Calculated properties

Calculations on trigonal Fe₃Pt₂Ni₅ in P3m1 with GGA-PBEsol yield a net spin moment of 1.2 μB per atom.
Calculations on rhombohedral TaSi₆CGe₆ in R3m with MACE-MPA-0 (machine-learned potential) yield an elastic modulus C44 of 28.89 GPa, a Poisson's ratio νH in the Hill approximation of 0.334, a longitudinal wave velocity of the polycrystalline aggregate of 5.130 km/s, a polycrystalline transverse sound velocity of 2.561 km/s and an elastic-constant Debye temperature TD of 315.1 K.
Calculations on monoclinic Cu₂AuIn₄ in C2/m with r²SCAN (remark: without LO-TO splitting) yield an ω_max(Γ) of 186 cm-1.
With GGA-PBEsol, we obtain for Ag4CuAl3 in P2/m a density of electronic states g(E) within roughly 0.2 eV on either side of the Fermi level of 0.252 states/eV per atom.
With TPSS, we obtain for SnTe2 in P63mc a density of electronic states g(E) within roughly 0.2 eV on either side of the Fermi level of 0.453 states/eV per atom.
Calculations on monoclinic InHf₅N₄ in C2/m with r²SCAN yield a computed band gap Eg of 0.0 eV.
With PET-MAD-S 1.6 (machine-learned potential), we obtain for monoclinic Ag₂ZnSiO₄ in Pc (under biaxial strain of +0.8% in the (001) plane) an energy relative to the unstrained structure of 0.501 meV/atom and an avg. in-plane stress (+ = tension) of 0.783 GPa.
With LDA, we obtain for rhombohedral KScTe₂ in R-3m a hole effective mass (harmonic mean over directions) of 0.245 m_0, a G_Hill of 22.76 GPa, a VRH-averaged elastic modulus E of 56.88 GPa, an elastic modulus C11 of 71.36 GPa and an elastic modulus C12 of 20.31 GPa.